Simulation summary

r2SCAN gives Co2Pd3 (#65) (120° spin-spiral state) a net moment of 0.00 μB per atom.
HSE06 gives Al2Co3Se6 (#146) (collinear up-up-down state) a net moment of 0.27 μB per atom.
PBE0 gives Cl6KMnNa (#5) (120° spin-spiral state) a net moment of 0.01 μB per atom.
PBEsol gives NiPd4 (#166) (antiferromagnetic order between adjacent (11-20) planes) a net moment of 0.00 μB per atom.
PBEsol predicts that Al4Cu5Ru (#156) has a net moment of 0.05 μB per atom.
PBE+U predicts that CdCo3F12Rb4 (#1) has a net moment of 0.45 μB per atom.
r2SCAN gives CoIr2PdSi2 (#156) (ε_biax = -3% in the (0001) plane, all other strains zero) a net moment of 0.17 μB per atom.
mBEEF gives Co2Fe6NiPd (#99) a net moment of 2.18 μB per atom.